Within rev-vdW-DF2, adsorbed CCHCHC(C)O on Ir(211) is found to have a Bader net charge Q_ads of -1.03 e, an adsorption-induced work function change at a coverage of one adsorbate per 1.09 nm² of -0.34 eV and a highest harmonic vibrational frequency of the adsorbate of 3056 cm⁻¹. Within r2SCAN on rescaled PBEsol geometries, a substrate-free layer, 0.49 nm thick, parallel to the (11-20) plane of Co (P6_3/mmc, #194) (4-atomic-layer film with current flowing along [1-100] at 300 K) (remark: not checked against measurements) is found to have a G_ball/W of 6.84 G₀/nm, a conductance per unit cross-section in the ballistic limit of 1.07 ×10¹⁵ S/m², a per-area ballistic conductance ratio (G/A)/(G/A)_bulk of 1.04, a CRTA conductivity divided by the bulk value at identical τ of 1.09 and a G↑/(G↑ + G↓) in the ballistic limit (↑ = majority spin) of 58 %. An O atom (bonded to 1 Ga and 3 Zn; 3.05 Å from the defect) at interstitial H (charge +1; as a hydroxyl; nearest metals Zn at 2.3 Å, Ga at 2.4 Å, Ga at 2.8 Å, Zn at 3.0 Å and Zn at 3.1 Å) in amorphous Ga-Zn-O with Ga:Zn = 1:2 was studied in r2SCAN (remark: not checked against measurements; a learned potential made the glass; includes a lasting rearrangement of the glass; without the cell's charged background, about 0.2 eV higher per unit of positive charge; with the core hole its sign may differ), where its initial-state O 1s core-level binding energy shift relative to the O average in the defect-free film equals -0.06 eV and its initial-state contribution to the O 1s binding energy shift, referenced to the same atom with no defect present equals 0.04 eV. SiCl3F adsorbed on Si-terminated tetragonal WSi2(112) was studied in r2SCAN+rVV10//rev-vdW-DF2 (remark: the same calculation in rev-vdW-DF2 missed its lab check), where its E_ads (negative if bound) equals -0.41 eV and its formation energy w.r.t. HF(g) + SiH4(g) + HCl(g) + H2(g) equals -4.28 eV. Within scalar-relativistic r2SCAN, a neutral Zn atom interacting with a neutral I atom in vacuum (spin-polarized (unrestricted), lowest state found) is found to have a net number of unpaired spins at a separation of 0.7 Å of 1, a net number of unpaired spins at a separation of 0.8 Å of 1, a net number of unpaired spins at a separation of 0.9 Å of 1, a net number of unpaired spins at a separation of 1 Å of 1, a net number of unpaired spins at a separation of 1.1 Å of 1 and a net number of unpaired spins at a separation of 1.2 Å of 1. Within r2SCAN, an O atom (bonded to 2 Ga and 1 Zn; 3.41 Å from the defect) at an O vacancy (charge +2; the missing O was bonded to 2 Ga and 1 Zn; nearest metals Ga at 2.1 Å, Zn at 2.4 Å, Zn at 3.1 Å, Ga at 3.2 Å and Zn at 3.5 Å) in In-Ga-Zn oxide (amorphous, 1:1:2 metal atomic ratio) (remark: not checked against measurements; a learned potential made the glass; without the cell's charged background, about 0.2 eV higher per unit of positive charge; with the core hole its sign may differ) is found to have an initial-state O 1s core-level binding energy shift relative to the O average in the defect-free film of -0.17 eV and an initial-state contribution to the O 1s binding energy shift, referenced to the same atom with no defect present of -0.13 eV. The reaction C6H6N* + H2 → aniline + H* at a full inhibitor layer of aniline (bound by aniline + OH* → C6H6N* + H2O; 4.2 per nm²) on Cu native-oxide surrogate, Cu2O(100) with 5.6 bridging OH per square nanometer (1.43 nm² supercell) was studied in HSE06-D3(BJ)//r2SCAN+rVV10 (remark: r2SCAN+rVV10 missed its lab check on layers' densities and losses; a higher saddle may lie on the way; a lower path may exist), where its apparent barrier (transition state vs. separated reactants) equals 1.62 eV and its greatest barrier out of a local minimum on the reaction path equals 1.60 eV. Within HSE06 (partly with r2SCAN force constants) + T-matrix and Boltzmann transport, As on Al's site in alpha-Al2O3 (R-3c) (charge -2, As relaxed off the site, no free-carrier scattering, 1e20 defects/cm³) (remark: the same calculation in r2SCAN missed its lab check on dopants that give free carriers; the defect's scattering is probably a little low) is found to have an average inverse phonon lifetime due to defects at 2 THz of 3.2 ns⁻¹, an average inverse phonon lifetime due to defects at 3 THz of 24 ns⁻¹, an average inverse phonon lifetime due to defects at 4 THz of 150 ns⁻¹, an average inverse phonon lifetime due to defects at 6 THz of 360 ns⁻¹, an average inverse phonon lifetime due to defects at 8 THz of 230 ns⁻¹ and an average inverse phonon lifetime due to defects at 12 THz of 260 ns⁻¹. Within transition-state theory on r2SCAN+rVV10, tetrakis(dimethylamido)titanium adsorbed on a full inhibitor layer of acetic acid (bound by AcOH + OH* → C2H3O2* + H2O; 4.1 per nm²), less one molecule per cell, on amorphous TiO2 with 4.1 OH per nm² (1.46 nm² cell) (remark: not checked against measurements; one patch of a glass that a learned potential made; with estimated vibrations) is found to have an Arrhenius parameter Ea of molecular desorption at 250 °C of 0.71 eV, a log10 of the frequency factor for molecular desorption in s⁻¹ at 250 °C of 18.8, a log10 of the first-order rate constant for molecular desorption in s⁻¹ at 150 °C of 10.4 and a log10 of the first-order rate constant for molecular desorption in s⁻¹ at 250 °C of 12.0. Within transition-state theory on ωB97M(2)//PBE0-D3(BJ) with Lindemann falloff, the gas-phase reaction Al(EtCp)(CH3)2 → Al(CH3)3 + cyclo[C(CH2)CHCHCHCH] (remark: the same calculation in ωB97M-V missed its lab check on main-group rates; a bond opens before this saddle, over an unknown barrier) is found to have a lg(k_upper / s⁻¹) at 300 °C, 100 Pa of N2 of -5.5. Within r2SCAN+rVV10, layer-doped Pca21 HfO2 (La cation fraction 6.25%, adjacent cation planes parallel to the ab plane filled in succession, charge compensated by vacancies on 1.56% of the O sublattice) (Hf30La2O63 supercell, cell shape and volume relaxed to zero stress) is found to have a cell volume per cation of 33.67 Å3 and an average anion off-centering along the polar direction, relative to the fluorite sites of 0.293 Å. aluminum-doped tetragonal Hf0.5Zr0.5O2 (P42/nmc), 6.25% of cation sites, with O vacancies on 1.56% (compensating) plus 1.56% (uncompensated) of O sites (zero pressure, one Hf15Zr15Al2O62 SQS) was studied in HSE06 (remark: not checked against measurements; the tetragonal cell is distorted, and is tetragonal only on average; the cell is held, and may deform if free), where its mean electronic dielectric constant equals 4.63. Within binary-encounter-Bethe (BEB) theory on Hartree-Fock orbitals with an ωB97M-V threshold, gaseous VI3 (name: vanadium triiodide) (remark: not checked against measurements; its ionization threshold is unsure; Hartree-Fock's electronic state may differ from DFT's) is found to have a total electron impact ionisation cross-section at 70 eV of 17.8 Å², a total electron impact ionisation cross-section at 100 eV of 16.4 Å², a total electron impact ionisation cross-section at 200 eV of 12.1 Å², a total electron impact ionisation cross-section at 500 eV of 6.78 Å² and a total electron impact ionisation cross-section at 1000 eV of 4.03 Å². Within scalar-relativistic PBE0, a neutral Mn atom interacting with a neutral Ir atom in vacuum (lowest-energy state found, with respect to the isolated atoms) (remark: not checked against measurements; lacks spin-orbit coupling, which matters here) is found to have an interaction energy ΔE_int at 1 Å of 136.9 eV, an interaction energy ΔE_int at 1.1 Å of 81.64 eV, an interaction energy ΔE_int at 1.2 Å of 47.91 eV, an interaction energy ΔE_int at 1.3 Å of 27.72 eV, an interaction energy ΔE_int at 1.4 Å of 15.79 eV and an interaction energy ΔE_int at 1.5 Å of 8.834 eV. CH2NH* dissociation into CH2* and NH* on Cu(111) was studied in r2SCAN+rVV10//rev-vdW-DF2 (remark: the same calculation in rev-vdW-DF2 missed its lab check), where its reaction barrier measured from the adsorbed reactant equals 1.30 eV and its ETS relative to the gas-phase reactant equals 0.38 eV. Within rev-vdW-DF2, cyclo[CH(SiH)CHCHCHCH](ads) on NiSi(111), Ni/Si-terminated is found to have a max. C-C bond length (adsorbate) of 1.55 Å.